Simulation summary

[r²SCAN+rVV10//rev-vdW-DF2] CH3OH* dissociation to CH2OH* + H* on O/Ru(0001) with 5.9 O atoms/nm², in-plane cell area 1.02 nm² (remark: the same calculation in rev-vdW-DF2 missed its lab check on clean surfaces' barriers; the barrier may be too high, as the path starts above the reactants' lowest state; any barrier to entering the layer is left out): apparent activation barrier, referenced to the gas-phase reactant = -0.12 eV
[r²SCAN on r²SCAN+rVV10 geometries] bare h-La2O3(0001), Si atom (in Cl2HSi; bonded to H and 2 Cl, and to O of the surface) of reacted SiHCl3 (split into Cl2HSi (on La and O) and Cl (on La)), adsorbed at an areal density of 0.83/nm² (remark: other products may be lower; a little less sure, as it converged slowly): q_Bader(Si) with the core hole (hole charge included) = 2.47 e, Bader electrons gained by the adsorbate upon core-hole creation (overestimates the charge transfer) = 0.31
[DFT (r2SCAN)] O vacancy near the HfO2/SiO2/Si0.75Ge0.25(001) interface (Si0.75Ge0.25 strained to Si), 2.6 Å into the amorphous SiO2 from interface 1, the upper (001) face of Si0.75Ge0.25 against SiO2, total charge 0, reaction: among the atoms of Si-Si + HF, a step that breaks F-H and forms Hf-O, O-Hf, Si-H and Si-F (remark: one path at one site in one model; a more direct path may be much lower; not checked against measurements): transition-state energy, E_TS, with the bare neutral site and HF in the gas phase as the energy zero = 0.92 eV
[DFT (PBEsol)] α-cristobalite SiO2(101) with a single-silanol density of 4.9 nm⁻², band of the O-H stretch of weakly hydrogen-bonded OH bonded to Si (one mode per cell) at the reacting site after the step O-Mo(NMe2)3* → O-MoH(NMe2)2* + MeN=CH2 (earlier: Mo(NMe2)4 binds at O-H and loses NMe2 as HNMe2), in-plane cell area of 1.6 nm² (remark: not checked against measurements; the product may have lower forms; rough, from few k-points): IR intensity per cell summed over both in-plane directions = 1500 km/mol
[optB88-vdW//rev-vdW-DF2] conversion of acac* and O* into CH3C(O)CHC(CH2)O* and OH* over Ir(100), acac: acetylacetonate (remark: not checked against measurements): energy of reaction with all species adsorbed separately = -0.51 eV
[optB86b-vdW] AbbA AcB-stacked PtSSe/GaS heterobilayer with PtSSe on top, ordered Se-Pt-S from the bottom, registry given bottom first, anions in caps, strained to a shared lattice constant a (remark: not checked against measurements): potential step ΔV (upper minus lower vacuum) = -785.8 mV
[HSE06-D3(BJ)//r²SCAN+rVV10] bare (110) surface of rutile SnO2, etch step *OH + *OH → *O + H2O(g) (H2O forming from OH and a neighbouring OH; once the site has reacted with 2 HBr), simulation cell of 1.29 nm² (remark: sensitive to the slab's thickness): theoretical energy gap E_g of the thin slab with its surface states at the transition state = 1.69 eV, theoretical band gap E_g of the thin slab after reaction (surface states included, any gas-phase product removed) = 1.63 eV, highest occupied energy level of the slab relative to vacuum after the reaction step and removal of any gaseous product = -7.92 eV, vacuum-aligned lowest unoccupied level of the product slab, free of gaseous products = -6.29 eV
[r²SCAN + T-matrix and Boltzmann transport] ZnTe, Ge-for-Te substitution, -2 charge state, 1 × 10²⁰ defects per cm³, excluding phonon scattering by free carriers (remark: this method missed its lab check on dopants that give free carriers; the change in the bonds probably reaches beyond the atoms calculated): κ_lat at 300 K with the defects modeled as pure mass disorder = 16.9 W/m-K
[DD-PBE0 on HSE06 geometries] ordered Hf0.5Zr0.5O2 [Pc], W-for-Hf substitution adjacent to an Y-for-Hf substitution, polar orthorhombic phase, Hf and Zr in alternate (001) planes, charge -1, spin 1, about C1 symmetry, nucleus: Zr with 7 O at 2.05 to 2.24 Å, 3.43 Å from the atom with the most spin: atomic spin population (Voronoi partitioning) = 0.006 electrons
[DFT (r2SCAN)] InAs [F-43m], tensile loading in the [210] direction, uniaxial stress state: transverse strain ε_[001] under an applied tensile strain of 26.2% = -19.0 %, transverse strain ε_[001] under an applied tensile strain of 27.5% = -22.2 %
[hybrid DFT (HSE06)] c-BN, C-for-B substitution adjacent to a B vacancy, charge -1, spin 1/2, about Cs symmetry, nucleus: C with 4 N at 1.40 to 1.55 Å, part of the defect, 4.05 Å from the atom with the most spin: A_iso(¹³C) = 0.76 MHz, anisotropic ¹³C HFC A_aniso (A∥ = A_iso + 2A_aniso) = 0.38 MHz, atomic spin population (Voronoi partitioning) = 0.001 electrons, p-orbital spin population in the atom's PAW sphere = 0.001 electrons
[DD-PBE0 on HSE06 geometries] AlN, Li-for-Al substitution adjacent to a Si-for-Al substitution, charge 0, spin 1/2, about C1 symmetry, nucleus: Al with 4 N at 1.87 to 1.91 Å, 1.89 Å from the atom with the most spin, the lower in isotropic coupling's size of 2 such (remark: the isotropic part lacks core polarization): isotropic component of the aluminum-27 hyperfine interaction = -26.4 MHz, b(²⁷Al) = (A_∥ − A_iso)/2 = 0.95 MHz